Relaxed structures from a DFT study of TaCl5 adsorbed on Si-terminated TaSi2(10-12) precovered with 17.7 Ta per nm²

They can include metastable forms and reference structures, such as a clean host or a free molecule. Learned potentials proposed many of the starting structures, and made any amorphous part.

A slab (Cl5Si60Ta55), relaxed in rev-vdW-DF2 with the first 45 atoms held:
120
Lattice="14.3049 0 0 -4.6427 10.6756 0 0 0 27.5" pbc="T T F"
Si 10.787 1.638 6
Si 6.519 2.264 6.038
Si -0.298 5.197 6
Si 9.74 5.822 6.038
Si 2.923 8.755 6
Si -1.344 9.381 6.038
Si 13.721 0.529 6.488
Si 2.636 4.087 6.488
Si 5.857 7.646 6.488
Ta 8.317 0.564 6.88
Si 4.068 1.101 6.86
Ta 11.538 4.123 6.88
Si 7.289 4.66 6.86
Ta 0.454 7.681 6.88
Si 10.509 8.218 6.86
Ta 0.257 3.004 7.31
Ta 3.478 6.563 7.31
Ta 6.698 10.121 7.31
Ta 1.67 0.107 7.74
Ta 4.891 3.665 7.74
Ta 8.112 7.224 7.74
Si 9.069 3.049 7.759
Si -2.015 6.607 7.759
Si 1.205 10.166 7.759
Si 12.182 1.921 8.132
Si 1.098 5.48 8.132
Si 4.319 9.038 8.132
Si 6.761 2.045 8.581
Si 2.493 2.671 8.62
Si 9.981 5.604 8.581
Si 5.714 6.229 8.62
Si -1.103 9.162 8.581
Si 8.935 9.788 8.62
Si 9.695 0.936 9.069
Si -1.389 4.494 9.069
Si 1.831 8.053 9.069
Si 0.042 1.508 9.442
Si 3.263 5.067 9.442
Si 6.483 8.625 9.442
Ta 4.291 0.971 9.461
Ta 7.512 4.53 9.461
Ta 10.733 8.088 9.461
Ta 10.536 3.411 9.891
Ta -0.548 6.97 9.891
Ta 2.672 10.528 9.891
Si 5.032 3.444 10.34
Ta 4.083 7.605 10.334
Ta 11.948 0.487 10.351
Ta 0.87 4.069 10.355
Si 8.246 6.999 10.36
Si -2.842 10.561 10.395
Si 8.158 2.321 10.683
Si 11.375 5.895 10.677
Si 0.279 9.446 10.697
Si 2.714 2.418 11.185
Si 12.818 3.011 11.161
Si 5.967 5.987 11.188
Si 1.689 6.623 11.192
Si 9.178 9.558 11.235
Si 4.95 10.095 11.193
Si 5.722 1.275 11.587
Si 8.897 4.814 11.615
Si -2.203 8.419 11.642
Si 10.277 1.959 12.01
Si -0.808 5.53 12.005
Si 2.406 9.056 11.998
Ta 3.485 4.928 12.063
Ta 0.277 1.344 12.21
Ta 6.76 8.456 12.187
Ta 3.382 0.232 12.436
Ta 6.549 3.705 12.426
Ta 9.774 7.274 12.437
Ta 11.172 4.42 12.74
Ta 8.006 0.847 12.788
Ta 0.059 8.025 12.822
Si 12.075 0.404 12.981
Si 1.022 3.957 12.964
Si 4.159 7.396 12.979
Si 3.84 2.726 13.372
Si 6.76 6.103 13.521
Si 12.872 2.92 13.709
Si 9.542 9.64 13.782
Si 1.843 6.515 13.871
Si 4.897 9.791 13.855
Ta 5.749 1.183 14.186
Ta 8.908 4.698 14.258
Ta -2.425 8.435 14.264
Ta 10.351 1.854 14.536
Ta -0.743 5.552 14.523
Ta 2.446 9.018 14.545
Si 10.915 6.164 14.645
Ta 1.737 0.551 14.743
Si -0.366 9.903 14.674
Si 7.659 2.664 14.751
Ta 5.331 4.281 14.9
Ta 8.465 7.45 14.937
Ta 2.642 4.403 14.997
Ta 6.974 9.735 15.213
Ta 13.312 1.028 15.297
Ta 5.411 7.511 15.297
Ta 0.463 3.119 15.402
Ta 8.285 0.45 15.907
Ta 11.643 3.996 15.888
Ta 0.248 7.749 15.907
Ta 3.814 1.834 15.954
Ta 2.877 6.925 16.252
Ta 9.985 9.065 16.484
Ta 7.217 5.101 16.59
Ta -2.1 6.903 16.741
Ta 9.207 3.07 16.787
Ta 1.074 10.315 16.77
Ta 6.303 2.306 16.932
Ta -1.703 9.739 16.886
Ta 9.683 5.925 16.993
Cl 8.124 10.538 17.491
Ta 7.202 7.949 17.624
Cl 4.559 7.96 17.732
Cl 9.553 7.756 18.733
Cl 6.575 5.78 18.813
Cl 6.73 8.951 19.787

A slab (Cl5Si60Ta55), relaxed in rev-vdW-DF2 with the first 45 atoms held:
120
Lattice="14.3049 0 0 -4.6427 10.6756 0 0 0 27.5" pbc="T T F"
Si 10.787 1.638 6
Si 6.519 2.264 6.038
Si -0.298 5.197 6
Si 9.74 5.822 6.038
Si 2.923 8.755 6
Si -1.344 9.381 6.038
Si 13.721 0.529 6.488
Si 2.636 4.087 6.488
Si 5.857 7.646 6.488
Ta 8.317 0.564 6.88
Si 4.068 1.101 6.86
Ta 11.538 4.123 6.88
Si 7.289 4.66 6.86
Ta 0.454 7.681 6.88
Si 10.509 8.218 6.86
Ta 0.257 3.004 7.31
Ta 3.478 6.563 7.31
Ta 6.698 10.121 7.31
Ta 1.67 0.107 7.74
Ta 4.891 3.665 7.74
Ta 8.112 7.224 7.74
Si 9.069 3.049 7.759
Si -2.015 6.607 7.759
Si 1.205 10.166 7.759
Si 12.182 1.921 8.132
Si 1.098 5.48 8.132
Si 4.319 9.038 8.132
Si 6.761 2.045 8.581
Si 2.493 2.671 8.62
Si 9.981 5.604 8.581
Si 5.714 6.229 8.62
Si -1.103 9.162 8.581
Si 8.935 9.788 8.62
Si 9.695 0.936 9.069
Si -1.389 4.494 9.069
Si 1.831 8.053 9.069
Si 0.042 1.508 9.442
Si 3.263 5.067 9.442
Si 6.483 8.625 9.442
Ta 4.291 0.971 9.461
Ta 7.512 4.53 9.461
Ta 10.733 8.088 9.461
Ta 10.536 3.411 9.891
Ta -0.548 6.97 9.891
Ta 2.672 10.528 9.891
Ta 0.856 4.055 10.29
Ta 11.952 0.486 10.36
Si 5.037 3.442 10.368
Si 8.254 7.014 10.35
Ta 4.091 7.595 10.354
Si -2.841 10.56 10.378
Si 8.169 2.313 10.678
Si 11.355 5.891 10.686
Si 0.271 9.439 10.699
Si 2.749 2.446 11.194
Si 12.818 3.002 11.168
Si 5.98 5.999 11.209
Si 1.709 6.594 11.154
Si 4.948 10.103 11.203
Si 9.193 9.577 11.255
Si 5.683 1.298 11.627
Si 8.929 4.846 11.607
Si -2.223 8.414 11.67
Si 10.276 1.951 12.02
Si -0.84 5.523 11.961
Si 2.395 9.034 11.966
Ta 3.497 4.891 12.111
Ta 0.325 1.376 12.207
Ta 6.771 8.48 12.181
Ta 3.363 0.202 12.411
Ta 6.631 3.749 12.396
Ta 9.736 7.291 12.459
Ta 7.945 0.825 12.772
Si 1.023 4.035 12.802
Ta 11.206 4.406 12.773
Ta 0.06 7.949 12.788
Si 12.155 0.438 12.992
Si 4.123 7.388 13.004
Si 6.873 6.206 13.562
Si 3.312 2.666 13.668
Si -1.263 3.041 13.818
Si 1.706 6.288 13.791
Si 9.736 9.769 13.786
Si 4.953 9.898 13.798
Ta 8.901 4.693 14.245
Ta 5.53 1.306 14.258
Ta -2.365 8.41 14.309
Ta 10.41 1.872 14.538
Ta -0.811 5.618 14.489
Ta 2.449 8.996 14.479
Si 7.675 2.587 14.633
Ta 5.199 4.252 14.646
Si -0.247 9.788 14.646
Si 10.897 6.154 14.651
Ta 2.016 0.609 14.825
Ta 8.633 7.555 15.007
Ta 1.102 3.343 15.202
Ta 5.408 7.725 15.162
Ta 7.045 9.882 15.206
Ta 13.503 1.152 15.316
Ta 3.277 6.03 15.701
Ta 8.299 0.41 15.889
Ta 11.643 3.983 15.989
Ta 0.429 7.671 15.966
Ta 7.088 5.404 16.232
Ta 3.778 2.001 16.398
Ta 9.948 9.495 16.529
Ta 9.064 3.16 16.724
Ta -2.099 6.844 16.725
Ta 1.16 10.445 16.773
Ta 6.382 2.57 16.857
Ta -1.609 9.656 16.923
Ta 9.606 5.857 17
Ta 3.13 8.377 16.98
Cl 2.539 4.232 17.267
Cl 12.688 2.228 17.517
Ta 0.95 1.383 17.565
Cl 3.133 0.752 18.686
Cl 9.454 10.062 18.835
Cl 0.793 2.738 19.542

A slab (Cl5Si60Ta55), relaxed in rev-vdW-DF2 with the first 45 atoms held:
120
Lattice="14.3049 0 0 -4.6427 10.6756 0 0 0 27.5" pbc="T T F"
Si 10.787 1.638 6
Si 6.519 2.264 6.038
Si -0.298 5.197 6
Si 9.74 5.822 6.038
Si 2.923 8.755 6
Si -1.344 9.381 6.038
Si 13.721 0.529 6.488
Si 2.636 4.087 6.488
Si 5.857 7.646 6.488
Ta 8.317 0.564 6.88
Si 4.068 1.101 6.86
Ta 11.538 4.123 6.88
Si 7.289 4.66 6.86
Ta 0.454 7.681 6.88
Si 10.509 8.218 6.86
Ta 0.257 3.004 7.31
Ta 3.478 6.563 7.31
Ta 6.698 10.121 7.31
Ta 1.67 0.107 7.74
Ta 4.891 3.665 7.74
Ta 8.112 7.224 7.74
Si 9.069 3.049 7.759
Si -2.015 6.607 7.759
Si 1.205 10.166 7.759
Si 12.182 1.921 8.132
Si 1.098 5.48 8.132
Si 4.319 9.038 8.132
Si 6.761 2.045 8.581
Si 2.493 2.671 8.62
Si 9.981 5.604 8.581
Si 5.714 6.229 8.62
Si -1.103 9.162 8.581
Si 8.935 9.788 8.62
Si 9.695 0.936 9.069
Si -1.389 4.494 9.069
Si 1.831 8.053 9.069
Si 0.042 1.508 9.442
Si 3.263 5.067 9.442
Si 6.483 8.625 9.442
Ta 4.291 0.971 9.461
Ta 7.512 4.53 9.461
Ta 10.733 8.088 9.461
Ta 10.536 3.411 9.891
Ta -0.548 6.97 9.891
Ta 2.672 10.528 9.891
Ta 4.08 7.615 10.266
Ta 11.951 0.483 10.376
Si 5.02 3.445 10.367
Ta 0.862 4.046 10.353
Si 8.248 7.006 10.361
Si -2.838 10.568 10.36
Si 8.17 2.321 10.68
Si 11.388 5.874 10.698
Si 0.26 9.434 10.696
Si 2.744 2.469 11.244
Si 12.806 3.007 11.236
Si 5.96 5.988 11.156
Si 1.723 6.567 11.159
Si 9.193 9.546 11.201
Si 4.926 10.158 11.171
Si 5.649 1.305 11.637
Si 8.924 4.854 11.619
Si -2.141 8.387 11.622
Si 10.286 1.943 12.042
Si -0.798 5.521 12.039
Si 2.363 9.102 11.953
Ta 6.68 8.441 12.123
Ta 0.312 1.36 12.19
Ta 3.533 4.933 12.181
Ta 3.325 0.185 12.432
Ta 6.608 3.745 12.376
Ta 9.811 7.3 12.408
Si 4.118 7.572 12.737
Ta 7.925 0.856 12.772
Ta 11.187 4.43 12.828
Ta 0.169 7.921 12.814
Si 12.034 0.246 13.041
Si 1.078 4.038 12.99
Si 6.7 6.168 13.515
Si -4.217 9.716 13.524
Si 3.261 2.697 13.772
Si 4.942 9.912 13.753
Si 12.819 2.812 13.892
Si 2.117 6.62 14.032
Ta -2.141 8.295 14.243
Ta 5.526 1.348 14.268
Ta 8.808 4.854 14.263
Ta 2.457 9.213 14.488
Ta 10.347 1.839 14.576
Si 7.655 2.68 14.595
Ta -0.74 5.368 14.572
Si 10.85 6.266 14.717
Ta 8.347 7.833 14.728
Si -0.183 9.807 14.657
Ta 5.254 4.223 14.753
Ta 2.103 0.487 14.918
Ta 5.04 7.555 15.003
Ta 13.431 0.67 15.135
Ta 0.715 2.884 15.216
Ta 2.631 4.725 15.5
Ta 6.63 9.787 15.565
Ta 8.267 0.565 15.931
Ta 11.455 4.066 15.92
Ta 0.388 7.602 15.854
Ta 6.999 5.709 16.232
Ta 10.321 8.962 16.192
Ta 3.803 2.111 16.358
Ta 8.946 3.374 16.707
Ta 2.885 7.56 16.767
Ta 1.141 10.391 16.817
Ta 6.335 2.569 16.884
Ta 9.507 6.136 16.927
Ta -2.029 6.707 16.898
Ta -1.496 9.568 17.089
Cl 2.959 5.341 17.882
Ta 0.247 7.928 18.629
Cl 2.373 9.314 18.739
Cl -1.509 6.238 19.205
Cl -1.282 9.682 19.565
Cl 1.344 6.809 20.426

A slab (Cl5Si60Ta55), relaxed in rev-vdW-DF2 with the first 45 atoms held:
120
Lattice="14.3049 0 0 -4.6427 10.6756 0 0 0 27.5" pbc="T T F"
Si 10.787 1.638 6
Si 6.519 2.264 6.038
Si -0.298 5.197 6
Si 9.74 5.822 6.038
Si 2.923 8.755 6
Si -1.344 9.381 6.038
Si 13.721 0.529 6.488
Si 2.636 4.087 6.488
Si 5.857 7.646 6.488
Ta 8.317 0.564 6.88
Si 4.068 1.101 6.86
Ta 11.538 4.123 6.88
Si 7.289 4.66 6.86
Ta 0.454 7.681 6.88
Si 10.509 8.218 6.86
Ta 0.257 3.004 7.31
Ta 3.478 6.563 7.31
Ta 6.698 10.121 7.31
Ta 1.67 0.107 7.74
Ta 4.891 3.665 7.74
Ta 8.112 7.224 7.74
Si 9.069 3.049 7.759
Si -2.015 6.607 7.759
Si 1.205 10.166 7.759
Si 12.182 1.921 8.132
Si 1.098 5.48 8.132
Si 4.319 9.038 8.132
Si 6.761 2.045 8.581
Si 2.493 2.671 8.62
Si 9.981 5.604 8.581
Si 5.714 6.229 8.62
Si -1.103 9.162 8.581
Si 8.935 9.788 8.62
Si 9.695 0.936 9.069
Si -1.389 4.494 9.069
Si 1.831 8.053 9.069
Si 0.042 1.508 9.442
Si 3.263 5.067 9.442
Si 6.483 8.625 9.442
Ta 4.291 0.971 9.461
Ta 7.512 4.53 9.461
Ta 10.733 8.088 9.461
Ta 10.536 3.411 9.891
Ta -0.548 6.97 9.891
Ta 2.672 10.528 9.891
Ta 11.954 0.49 10.349
Ta 4.081 7.603 10.28
Si 5.026 3.441 10.362
Ta 0.868 4.045 10.368
Si 8.27 7.002 10.368
Si -2.835 10.561 10.367
Si 8.165 2.328 10.709
Si 11.353 5.886 10.73
Si 0.282 9.444 10.682
Si 2.748 2.443 11.229
Si 12.8 3.004 11.231
Si 5.953 5.984 11.169
Si 1.725 6.567 11.157
Si 9.182 9.551 11.186
Si 4.928 10.165 11.165
Si 5.677 1.304 11.65
Si -2.166 8.391 11.605
Si 8.901 4.859 11.667
Si 2.413 9.056 11.915
Si 10.299 1.909 12.023
Si -0.814 5.516 12.029
Ta 6.686 8.447 12.047
Ta 0.335 1.375 12.179
Ta 3.524 4.905 12.151
Ta 3.364 0.172 12.424
Ta 6.568 3.754 12.405
Ta 9.754 7.327 12.5
Ta 7.954 0.805 12.786
Ta 11.176 4.401 12.843
Si 4.153 7.527 12.812
Ta 0.154 7.951 12.779
Si 12.027 0.176 13.01
Si 1.078 4.021 13.007
Si 6.671 6.215 13.543
Si 10.017 9.737 13.495
Si 3.328 2.682 13.718
Si 5.166 9.967 13.843
Si 12.865 2.806 13.856
Si 2.01 6.597 13.91
Ta -2.11 8.307 14.194
Ta 5.602 1.327 14.305
Ta 8.762 4.939 14.351
Ta 2.464 9.154 14.416
Ta 10.466 1.863 14.573
Si 7.753 2.687 14.592
Ta -0.724 5.408 14.562
Si 10.872 6.272 14.66
Si -0.138 9.796 14.698
Ta 2.052 0.47 14.834
Ta 5.259 4.234 14.827
Ta 7.921 8.241 14.788
Ta 5.155 7.758 15.123
Ta 13.277 0.611 15.171
Ta 0.686 2.851 15.239
Ta 2.576 4.705 15.358
Ta 8.326 0.48 15.818
Ta 11.502 4.096 15.904
Ta 0.404 7.577 15.923
Ta 10.254 8.871 16.007
Ta 3.809 2.072 16.251
Ta 6.968 5.753 16.288
Ta 6.31 10.079 16.348
Ta 2.927 7.56 16.576
Ta -2.099 6.79 16.752
Ta 6.462 2.513 16.938
Ta 9.079 3.182 16.867
Ta 9.516 6.073 16.86
Ta -1.573 9.551 16.904
Ta 1.268 10.288 16.921
Ta 8.577 0.561 18.556
Cl 2.716 8.921 18.698
Cl 6.138 10.014 18.755
Cl 6.131 1.206 19.04
Cl 9.954 2.561 19.045
Cl 8.549 0.269 20.957

A slab (Cl5Si60Ta55), relaxed in rev-vdW-DF2 with the first 45 atoms held:
120
Lattice="14.3049 0 0 -4.6427 10.6756 0 0 0 27.5" pbc="T T F"
Si 10.787 1.638 6
Si 6.519 2.264 6.038
Si -0.298 5.197 6
Si 9.74 5.822 6.038
Si 2.923 8.755 6
Si -1.344 9.381 6.038
Si 13.721 0.529 6.488
Si 2.636 4.087 6.488
Si 5.857 7.646 6.488
Ta 8.317 0.564 6.88
Si 4.068 1.101 6.86
Ta 11.538 4.123 6.88
Si 7.289 4.66 6.86
Ta 0.454 7.681 6.88
Si 10.509 8.218 6.86
Ta 0.257 3.004 7.31
Ta 3.478 6.563 7.31
Ta 6.698 10.121 7.31
Ta 1.67 0.107 7.74
Ta 4.891 3.665 7.74
Ta 8.112 7.224 7.74
Si 9.069 3.049 7.759
Si -2.015 6.607 7.759
Si 1.205 10.166 7.759
Si 12.182 1.921 8.132
Si 1.098 5.48 8.132
Si 4.319 9.038 8.132
Si 6.761 2.045 8.581
Si 2.493 2.671 8.62
Si 9.981 5.604 8.581
Si 5.714 6.229 8.62
Si -1.103 9.162 8.581
Si 8.935 9.788 8.62
Si 9.695 0.936 9.069
Si -1.389 4.494 9.069
Si 1.831 8.053 9.069
Si 0.042 1.508 9.442
Si 3.263 5.067 9.442
Si 6.483 8.625 9.442
Ta 4.291 0.971 9.461
Ta 7.512 4.53 9.461
Ta 10.733 8.088 9.461
Ta 10.536 3.411 9.891
Ta -0.548 6.97 9.891
Ta 2.672 10.528 9.891
Ta 0.866 4.05 10.34
Si -2.835 10.569 10.349
Ta 11.95 0.486 10.355
Si 5.029 3.441 10.364
Si 8.245 7 10.351
Ta 4.095 7.617 10.354
Si 8.132 2.327 10.706
Si 11.375 5.886 10.676
Si 0.286 9.456 10.697
Si 2.741 2.443 11.227
Si 12.813 3.001 11.187
Si 5.959 5.999 11.194
Si 1.719 6.598 11.157
Si 9.194 9.555 11.194
Si 4.927 10.137 11.188
Si 8.892 4.839 11.628
Si -2.172 8.397 11.615
Si 5.658 1.297 11.665
Si 10.259 1.943 12.005
Si -0.814 5.511 11.996
Si 2.426 9.044 11.977
Ta 3.502 4.931 12.098
Ta 6.735 8.474 12.101
Ta 0.314 1.364 12.172
Ta 3.32 0.186 12.431
Ta 6.545 3.77 12.433
Ta 9.791 7.305 12.404
Ta 7.931 0.858 12.804
Ta 11.164 4.407 12.75
Ta 0.101 7.949 12.764
Si 1.063 3.998 12.942
Si 12.041 0.329 12.976
Si 4.194 7.356 13.072
Si 6.85 6.213 13.534
Si -4.193 9.738 13.527
Si 3.463 2.743 13.689
Si 12.816 2.861 13.784
Si 1.9 6.568 13.826
Si 4.989 9.924 13.75
Ta 5.528 1.326 14.317
Ta 8.868 4.791 14.279
Ta -2.185 8.311 14.252
Ta 10.351 1.906 14.532
Ta -0.708 5.441 14.513
Ta 2.493 9.123 14.494
Si 10.914 6.195 14.605
Si -0.143 9.737 14.619
Si 7.609 2.703 14.652
Ta 8.529 7.771 14.847
Ta 2.194 0.538 14.928
Ta 5.228 4.426 14.881
Ta 13.511 0.747 15.054
Ta 0.609 2.88 15.194
Ta 5.646 7.835 15.179
Ta 2.424 4.658 15.279
Ta 6.778 10.134 15.532
Ta 8.302 0.531 15.907
Ta 11.572 4.068 15.908
Ta 0.439 7.549 15.987
Ta 3.274 7.109 16.141
Ta -3.962 9.137 16.274
Ta 3.619 2.35 16.454
Ta 7.044 5.536 16.5
Ta 9.072 3.224 16.715
Ta -2.08 6.835 16.729
Ta 1.214 10.366 16.706
Ta 6.31 2.545 16.896
Ta 9.631 6.024 16.874
Ta -1.445 9.603 16.945
Cl 1.579 5.738 17.562
Ta 4.19 4.86 17.742
Cl 5.438 7.209 17.674
Cl 3.059 2.8 18.767
Cl 6.446 4.208 18.777
Cl 3.806 5.748 19.961
